Calculated properties

Q: What does GFN1-xTB (tight binding) give for monoclinic ordered AlP$_{0.5}$As$_{0.25}$Sb$_{0.25}$ (Cm, no. 8)?
A: The Voigt–Reuss–Hill shear modulus is 19.96 GPa, the Hill-averaged Young's modulus is 54.31 GPa, the ν (Hill average) is 0.361, the estimated Vickers hardness (empirical correlation) is 3.013 GPa, the isotropic aggregate V$_{P}$ is 5.164 km s⁻¹ and the v$_{t}$ (polycrystal) is 2.410 km s⁻¹.

Q: What does LAK give for orthorhombic Cs$_{2}$AuInCl$_{6}$ (Pmn2$_{1}$, no. 31) (at p = 8 GPa)?
A: The calculated direct band gap is 1.867 eV.